{"formula": "SiH4 adsorbed on Si-terminated TaSi2(10-12) precovered with 7.9 CH3O per nm²", "case": "1.53 nm² cell", "xc": "optB88-vdW//rev-vdW-DF2", "remark": "the same calculation in rev-vdW-DF2 missed its lab check on clean surfaces; the surface itself rearranges; the layer rearranges into a lower form than its reference; an adsorbed state may be short-lived; it may split as it lands; the layer has a lower arrangement that the search missed; the search may have missed a lower arrangement of the layer; may include a further rebuilding of the surface", "adsorption energy, with more negative values meaning stronger binding [eV]": -0.28}
{"formula": "Ru(acac)3 adsorbed on Ru(0001) precovered with 3.1 C2H5 per nm²", "case": "1.59 nm² cell, acac: acetylacetonate", "xc": "rev-vdW-DF2", "remark": "this method missed its lab check on clean surfaces", "adsorption energy, with more negative values meaning stronger binding [eV]": -2.63, "change in E_ads with respect to the pristine surface (positive = less strongly bound) [eV]": 0.52}
{"formula": "O2 adsorbed on β-Si3N4(0001) with 6.0 Si-H and 6.0 NH per nm²", "case": "coverage 0.67 per nm², intact", "xc": "RPBE-D3//r²SCAN+rVV10", "remark": "not checked against measurements; at best metastable, as a reacted form is lower in r2SCAN+rVV10; a bond of the surface opens", "E_ad (negative values indicate attraction to the surface) [eV]": -1.49}
{"formula": "TaF5 on CH3CH(CH2)CH3-covered, Al-terminated Al3Ta(110) (CH3CH(CH2)CH3 coverage 3.6 nm⁻²)", "case": "1.4 nm² cell", "xc": "RPBE//rev-vdW-DF2", "remark": "the same calculation in rev-vdW-DF2 missed its lab check on clean surfaces; the layer rearranges into a higher form than its reference, and a lower one may exist; an adsorbed state may be short-lived", "adsorption energy, with more negative values meaning stronger binding [eV]": 0.91, "change in E_ads with respect to the pristine surface (positive = less strongly bound) [eV]": 1.79}
{"formula": "WF6 adsorbed on GaN(0001) with 3/4 ML F (three F per four top Ga atoms)", "case": "coverage 0.95 per nm², intact", "xc": "RPBE-D3//r²SCAN+rVV10", "remark": "not checked against measurements; the slab has an unscreened polarization field; a bond of the surface opens", "E_ad (negative values indicate attraction to the surface) [eV]": -0.37}
{"formula": "adsorbed SiH3Cl on Si-terminated NiSi2(111) carrying 9.5 pre-adsorbed Cl per nm²", "case": "1.15 nm² cell", "xc": "rev-vdW-DF2", "remark": "this method missed its lab check on clean surfaces; the surface itself rearranges", "adsorption energy, with more negative values meaning stronger binding [eV]": -0.25, "change in E_ads with respect to the pristine surface (positive = less strongly bound) [eV]": 0.04}
{"formula": "Al(N(CH3)2)3 adsorbed on Al/Cu-terminated η2-CuAl(001) (axes b < c < a)", "xc": "rev-vdW-DF2", "remark": "this method missed its lab check", "adsorption energy, with more negative values meaning stronger binding [eV]": -3.02, "ΔE_form (ref. Al(s), CH4(g), NH3(g), H2(g)) [eV]": 1.95}
{"formula": "adsorbed SiF4 on clean GaAs(110)", "case": "coverage 0.74 per nm², intact", "xc": "HSE06-D3//r²SCAN+rVV10", "remark": "the same calculation in r2SCAN+rVV10 missed its lab check", "E_ad (negative values indicate attraction to the surface) [eV]": -0.41}